Calculated properties

Ac3ThO6 (space group Ia-3)
functional: DFT-r2SCAN
calculated smallest direct band-gap energy E_g,dir: 0.51 eV